## tetragonal ZnHgS2 (P-4m2)
r2SCAN+D4 results
hole mass (harmonic mean over directions): 0.251 m_e

## monoclinic InAl3P2As2 (Pm)
PBE+D3(BJ) results
hole mass (harmonic mean over directions): 0.227 m_e

## tetragonal Ba2ScTaO6 (P4/mmm)
r²SCAN results
remark: doubtful
hole mass (harmonic mean over directions): 1.659 m_e

## monoclinic Na3BN2 (P2_1/c), -0.8% biaxial strain in the (100) plane
GGA-PBEsol results
hole mass (harmonic mean over directions): 3.070 m_e
energy relative to the unstrained cell: 0.510 meV/atom
mean in-plane stress, positive in tension: -0.677 GPa

## trigonal SnPtS4 (P3m1)
GGA-PBE results
hole mass (harmonic mean over directions): 1.087 m_e

## tetragonal GaAlP2 (P-4m2), -1% biaxial strain in the (001) plane
GGA-PBE results
hole mass (harmonic mean over directions): 0.273 m_e
energy relative to the unstrained cell: 1.849 meV/atom
mean in-plane stress, positive in tension: -1.364 GPa

## HgZn5Te6 (Cm), -3% biaxial strain in the (100) plane, other dimensions held
r²SCAN results
hole mass (harmonic mean over directions): 0.232 m_e
energy relative to the unstrained cell: 21.23 meV/atom
mean in-plane stress, positive in tension: -4.019 GPa

## tetragonal ScAlN2 (P4/mmm), +3% biaxial strain in the (100) plane
GGA-PBE results
hole mass (harmonic mean over directions): 0.271 m_e
energy relative to the unstrained cell: 27.14 meV/atom
mean in-plane stress, positive in tension: 13.77 GPa